r²SCAN+U gives CeCs4F7 (No. 12) a heat of formation of -3.37 eV atom⁻¹. r²SCAN+rVV10 gives aubertite (CuAl(SO4)2Cl·14H2O) a heat of formation of -1.24 eV atom⁻¹. r²SCAN+U gives K3Co2F7 (C2) a heat of formation of -2.74 eV atom⁻¹. DFT (r2SCAN) predicts that GaCd2KO4 (No. 121) has a heat of formation of -1.59 eV atom⁻¹. r²SCAN+U+rVV10 predicts that VInRbBr6 (No. 163) has a heat of formation of -1.29 eV atom⁻¹. DFT (r2SCAN) gives FeMnMo (No. 74) a heat of formation of 0.17 eV atom⁻¹. r²SCAN+rVV10 gives Zn3PCl3 (No. 6) a heat of formation of -1.00 eV atom⁻¹. r²SCAN+U gives FeLaCaO4 (No. 107) a heat of formation of -2.91 eV atom⁻¹. DFT (r2SCAN) gives K2Rb3TeO6 (No. 12) a heat of formation of -1.45 eV atom⁻¹. DFT (r2SCAN) gives Y2InC (R-3m) a heat of formation of -0.54 eV atom⁻¹. r²SCAN+rVV10 predicts that Fr2GeS4 (No. 12) has a heat of formation of -0.97 eV atom⁻¹. DFT (r2SCAN) gives MgRh2Zn3Si2 (P3m1) a heat of formation of -0.50 eV atom⁻¹. DFT (r2SCAN) predicts that GaRh2LaGe (No. 107) has a heat of formation of -0.95 eV atom⁻¹. DFT (r2SCAN) gives SnNiSe (No. 29) a heat of formation of -0.35 eV atom⁻¹. r²SCAN+rVV10 predicts that RuLa2Se (No. 99) has a heat of formation of -1.17 eV atom⁻¹. DFT (r2SCAN) gives dimanganese nitride (No. 12) a heat of formation of -0.49 eV atom⁻¹.